DFT results

1. cubic In6Cu23 [Fm-3m]: r2SCAN heat of formation 0.01 eV atom⁻¹